{"formula": "YPd2Zn3", "sg": "P6/mmm", "xc": "DFT (LDA)", "remark": "doubtful: it includes the strain energy of another functional's geometry", "heat of formation [eV per atom]": -0.64}
{"formula": "Na2CuF4", "sg": "P21/c", "case": "+2.4% biaxial strain in the (010) plane, other dimensions held", "xc": "DFT-HSE06", "calculated bandgap energy [eV]": 4.94}